Computed values

With r2SCAN+D3(BJ), we obtain for ordered Ta0.75Nb0.25Se2 (space group P-3m1) a density of states within about 0.4 eV of the Fermi level of 0.495 states/eV per atom and an energy of mixing from TaSe2 and NbSe2 in the P-3m1 structure of -2.071 meV/atom.

Calculations on a Hg dopant on an Al site (Hg_Al) in Nb3Mo3PtAl (space group R3) (1 out of 4) with r2SCAN+SOC yield a density of states within about 0.4 eV of the Fermi level of 0.980 states/eV per atom.

With DFT-HSE06, we obtain for neutral F at an interstitial site (F_i) in Ga5AlN6 (space group C222) (24-atom simulation cell) a computed widest gap near the Fermi level of 3.273 eV and a computed gap between filled and empty levels of 0.000 eV.

Calculations on neutral H at an interstitial site (H_i) in CuGa5O8 (space group F-43m) (28-atom simulation cell, with respect to the elemental phases) with WC (remark: doubtful: it includes the strain energy of another functional's geometry) yield a formation energy of 1.0 eV.

Calculations on CuPbF6 (space group P-1) with DFT-HSE06 yield a computed widest gap near the Fermi level of 1.750 eV, a computed gap between filled and empty levels of 1.750 eV and a largest spin moment on one atom of 0.868 μB.

Calculations on the (100) LiFeCl4 surface (space group I-4) (8.4 Å thin film) with DFT-PBEsol yield a surface energy of 0.1 J/m2.

With SCAN0, we obtain for Mn substituting for V in Ta2VO6 (space group P42/mnm) (1 in 4) (remark: not the ground state) a computed widest gap near the Fermi level of 2.381 eV, a computed gap between filled and empty levels of 2.381 eV, a net spin moment of the cell of 14 μB and a largest spin moment on one atom of 4.585 μB.

With DFT-r2SCAN, we obtain for a neutral Fe-site vacancy (V_Fe) in BaFe2C2 (space group I4/mmm) (25-atom simulation cell, with respect to the elemental phases) (remark: doubtful: it includes the strain energy of another functional's geometry) a formation energy of 1.5 eV.

With DFT-HSE06, we obtain for the (11-20) WMoAl2N4 surface (space group P3m1) (7.5 Å thin film) a work function of 3.6 eV.

Calculations on ordered PuSe0.25S0.75 (space group Pm-3m) with MACE-MPA-0 (machine-learned potential) yield a volume of 23 Å³/atom.

With DFT-r2SCAN, we obtain for Hf5ZrZn2O2 (space group Amm2) a density of states within about 0.4 eV of the Fermi level of 0.559 states/eV per atom, a shear modulus (Hill average) of 89.98 GPa, a Young's modulus (Hill average) of 226.8 GPa, an energy of mixing from Zr3ZnO and Hf3ZnO in the Cmcm structure of 0.581 meV/atom, a Poisson's ratio (Hill average) of 0.260 and a longitudinal speed of sound in a polycrystal of 4.876 km/s.

With rev-vdW-DF2, we obtain for an Ir dopant on a Ta site (Ir_Ta) (13-fold site) in Ta2Se (space group P4/nmm) (1 out of 16) a density of states within about 0.4 eV of the Fermi level of 0.552 states/eV per atom.

With DFT-r2SCAN, we obtain for the (100) surface of Mg4ZnSe5 (space group I-4m2) (8.3 Å film) an ionization potential of 6.4 eV.

With PET-MAD-S 1.6 (machine-learned potential), we obtain for a neutral Ag-site vacancy (V_Ag) in Pd2AgZn (space group P4/mmm) (32-atom simulation cell, with respect to the elemental phases) a formation energy of 1.3 eV.

Calculations on BiNO4 (space group Aem2) with MACE-MPA-0+D3(BJ) (machine-learned potential) (remark: without LO-TO splitting) yield a highest zone-center phonon of 1591 cm-1.

Calculations on SrPb3Ba2B2N6 (space group I4mm) with DFT-r2SCAN yield an onset of strong absorption (10 per μm) of 2.006 eV, a reflectance at 589 nm of 30.45 %, a refractive index at 589 nm of 3.376, an extinction coefficient at 589 nm of 0.515, a refractive index at 193 nm of 1.466 and an extinction coefficient at 193 nm of 1.158.

With r2SCAN+D3(BJ)+SOC, we obtain for the (11-20) ordered ScP0.5As0.5 surface (space group R-3m) (7.5 Å thin film) (remark: doubtful: it includes the strain energy of another functional's geometry) a surface energy of 1.8 J/m2.

Calculations on YNp3H8 (space group Pm-3m) with MACE-MPA-0 (machine-learned potential) yield a transverse speed of sound in a polycrystal of 1.792 km/s and an elastic Debye temperature of 259.9 K.

Calculations on a Ge dopant on an Al site (Ge_Al) (next to 4 Pt) in Pt2CuAl3 (space group P-4m2) (1 out of 12) with HISS yield a density of states within about 0.4 eV of the Fermi level of 0.309 states/eV per atom.

With r2SCAN+D3(BJ), we obtain for a Ru dopant on an Ir site (Ru_Ir) in Sr5Ir3O12 (space group P-62m) (1 out of 6) (remark: doubtful: the cells may be in different spin or electronic states, so their differences needn't come from the stated change) a substitution energy of -1.9 eV.

With DFT-PBEsol, we obtain for a neutral Si-site vacancy (V_Si) (site 2 of 3) in ordered Ge0.625Si0.375 (space group Pm) (32-atom supercell, Ge-rich conditions) a formation energy of 2.6 eV.

With DFT-HSE06, we obtain for a neutral N vacancy (site 2 of 3) in Hf5TiN5 (space group C2/m) (33-atom cell, from the pure elements) (remark: doubtful: it includes the strain energy of another functional's geometry) a formation energy of 3.3 eV.

Calculations on Ta substituting for Pt in L12 Pt3Ag (space group Pm-3m) (1 in 24) with DFT-HSE06 yield a substitution energy of -2.8 eV.

With PET-MAD-S 1.6 (machine-learned potential), we obtain for a neutral Cs-site vacancy (V_Cs) in CsCu4S3 (space group P4/mmm) (32-atom simulation cell, with respect to the elemental phases) a formation energy of 2.5 eV.

Calculations on Hf3Zr3TaN8 (space group R-3m) with vdW-DF-cx yield a density of states within about 0.4 eV of the Fermi level of 0.288 states/eV per atom.

With r2SCAN+D3(BJ), we obtain for a neutral In-on-Ag antisite (10-fold site) in Ag12In6Sn (space group R-3) (38-atom cell) a density of states within about 0.4 eV of the Fermi level of 0.272 states/eV per atom.

With SevenNet-0 (machine-learned potential), we obtain for Mg4CuGa (space group C2/c) a formation energy of -0.1 eV/atom.

Calculations on the (10-10) Ti2TaRu6Al3 surface (space group P-3m1) (11.1 Å thin film) with DFT-HSE06 yield a density of states within about 0.2 eV of the Fermi level of 0.295 states/eV per atom.

With MACE-MPA-0 (machine-learned potential), we obtain for a neutral W-site vacancy (V_W) (16-fold site) in W4Ni9 (space group R-3m) (52-atom supercell, Ni-rich conditions) a formation energy of 2.7 eV.

With DFT-r2SCAN, we obtain for Mn substituting for Cr (site 1 of 2) in Cr3C2 (space group Cmcm) (1 in 18) a density of states within about 0.4 eV of the Fermi level of 0.751 states/eV per atom.

With DFT-r2SCAN, we obtain for a neutral As-site vacancy (V_As) in In2AlPAs2 (space group P-3m1) (24-atom simulation cell, with respect to the elemental phases) a formation energy of 0.4 eV.

Calculations on Sn substituting for Al in Ag2CuAl (space group P4mm) (1 in 8) with AM05 yield a density of states within about 0.4 eV of the Fermi level of 0.252 states/eV per atom.